Calculated properties

HISS predicts that amorphous indium gallium zinc oxide (In:Ga:Zn = 5:1:6 in atomic ratio) with interstitial oxygen (at a site where it rests at charge 0 as a peroxide ion, with O bonded to Zn at 2.00 Å, In at 2.18 Å, and O bonded to Zn at 2.05 Å, In at 2.20 Å, In at 2.34 Å, Fermi level at the conduction band minimum, against ½O2) (remark: a learned potential made the glass; not checked against measurements, and a related check on crystals missed; a single hole may be bound too weakly; one site in one model; includes a lasting rearrangement of the glass) has a ΔE$_f$ (charge -1) of 0.05 eV. B3LYP-D4/C-PCM gives the second transition state in the aqueous cleavage of the Si-Cl bond of Si(OSiH3)(OH)2-Cl (a cluster model of SiO2 with leftover Cl) by F⁻ (3 further explicit waters, etchant at 1 mol/L, associative path; at this point: Si-Cl breaks) a distance between the central Si and the leaving Cl of 2.604 Å and an absolute value of the imaginary frequency of 89 cm-1. HSE06 on r2SCAN geometries predicts that a Ga atom (bonded to 5 O; 3.30 Å from the defect) at interstitial H (charge -1; as H on metal; nearest metals Ga at 1.6 Å, Zn at 1.8 Å, Ga at 3.0 Å, Zn at 3.2 Å and Ga at 3.3 Å) in low-density amorphous InGaZnO$_4$ (5.24 g/cm³) (remark: such values missed their lab check; a learned potential made the glass; usually not the lowest form at this charge) has a nuclear quadrupole coupling constant C_Q of ⁷¹Ga of 13.4 MHz. HSE06-D3(BJ)//r2SCAN+rVV10 with a ωB97M-V cluster correction predicts that the etch step (*Si)2(*SiF)SiF + MeOH(g) → (*Si)2(*SiF)Si(OCH3) + HF(g) (MeOH replacing F) on silicon (100) surface in the 2×1 reconstruction with one fluorine atom at each end of every dimer (cell area 1.18 nm²) (remark: not checked against measurements) has a binding energy of the reactant to the surface (negative if bound) of -0.52 eV, a ΔE (separated reactants → separated products) of 0.12 eV, a reaction energy from separated reactants to adsorbed products of -0.38 eV and an energy required to desorb the volatile reaction product of 0.51 eV. TASK on r2SCAN geometries predicts that the intrinsic stacking fault on (111) in indium monoarsenide (F$\bar{4}$3m) (3% out-of-plane tensile strain, with work against the resulting constant stress counted in the energy, periodic array with 51 Å spacing) (remark: not checked against measurements; a shift away from the gap comes only from the repetition) has a calculated narrowing of the energy gap E$_g$ of -0.006 eV, a ΔE$_v$ relative to the perfect crystal of 0.005 eV and a conduction band offset relative to the perfect crystal (positive upward) of 0.011 eV. r²SCAN gives an O atom (bonded to 3 Ga; 3.57 Å from the defect) at interstitial H (charge -1; as a hydroxyl; nearest metals Ga at 2.6 Å, Ga at 2.6 Å, Ga at 2.7 Å, Ga at 2.8 Å and Ga at 2.8 Å) in amorphous In-Ga oxide (In:Ga = 1:5) (remark: such values missed their lab check; a learned potential made the glass; metals trap two of the electrons, and in HSE06 such forms are almost never as stable as charge +1; includes a lasting rearrangement of the glass) a ¹⁷O quadrupolar coupling constant C_Q of 5.99 MHz and a η (EFG) of 0.56. PBE0-D3(BJ) predicts that the gas-phase reaction S(OEt)2 → S(OEt) + OEt has a reactant S-O distance to the leaving group of 1.628 Å, a total Wiberg-Mayer bond order to the dissociating ligand of 0.91, a relaxed force constant of the dissociating bond of 409 N/m, a Bader charge of the leaving ligand in the reactant of -0.57 e and an unrelaxed electronic dissociation energy of 279 kJ mol⁻¹. scalar-relativistic MP2 predicts that a pair of neutral He and Sn atoms in vacuum (lowest electronic state found, relative to the separated-atom limit) (remark: not checked against measurements) has a pair potential V(r) at r = 0.35 Å of 604.3 eV, a pair potential V(r) at r = 0.4 Å of 427.4 eV, a pair potential V(r) at r = 0.45 Å of 310.9 eV, a pair potential V(r) at r = 0.5 Å of 232.3 eV, a pair potential V(r) at r = 0.6 Å of 138.6 eV and a pair potential V(r) at r = 0.7 Å of 87.20 eV. rev-vdW-DF2 gives Ta(CH$_3$CH(CH$_2$)CH$_3$)(CH$_3$)$_3$Cl adsorbed on a (110)-oriented, aluminum-terminated Al$_3$Ta substrate (remark: some starts fell apart, so it may be short-lived) a minimum Ta-Ta bond length between adsorbate and surface of 2.79 Å, a nearest surface Al distance from adsorbate Ta of 2.84 Å, a nearest surface Al distance from adsorbate C of 2.12 Å, a nearest surface Al distance from adsorbate Cl of 2.31 Å, a length of the longest Ta-C bond within the adsorbed species of 2.55 Å and a d$_{max}$(C-C) within the adsorbate of 1.56 Å. r2SCAN+rVV10 gives a freestanding (010)-oriented Hf$_{0.5}$Zr$_{0.5}$O$_2$ thin film 8 cation layers thick, cut from the ferroelectric orthorhombic Pca2_1 phase (polar axis c, Hf and Zr in alternate planes, in-plane lattice relaxed, with areas as cut, bare) (remark: not checked against measurements) a polar displacement at the film center normalized to the bulk value (along the bulk polar direction) of 104 %, an in-plane polar displacement of cations relative to anions at the film centre (magnitude) of 0.300 Å and an out-of-plane polar displacement of cations relative to anions at the film centre (magnitude) of 0.000 Å. binary-encounter-Bethe (BEB) theory on Hartree-Fock orbitals with an ωB97M-V threshold predicts that gaseous TeO2F2 (name: difluorodioxotellurium) (remark: not checked against measurements) has a maximum total electron-impact ionization cross section of 7.32 Å² and an electron energy at which the ionization cross section peaks of 107 eV. RPBE ΔSCF on r2SCAN+rVV10 geometries gives an O atom (bonded to C, and to Cu of the surface) of intact adsorbed EtCOOH on clean (111) surface of copper (coverage 1.14 × 10¹⁴ cm⁻²) (remark: not checked against measurements) a core-level O 1s binding-energy shift (relative to O bonded to C in gaseous EtCOOH, after adding the adsorbate-free surface's work function) of -1.24 eV.